Calculated properties

W self-diffusion along the Σ7 (321)[-111] symmetric tilt grain boundary in bcc W by PBEsol (remark: the same calculation in r2SCAN missed its lab check) => diffusion barrier of the W vacancy along [-111] 1.54 eV, diffusion barrier of the W vacancy along [1-45] 1.75 eV, self-interstitial migration barrier along [-111] (W) 0.72 eV, self-interstitial migration barrier along [1-45] (W) 3.56 eV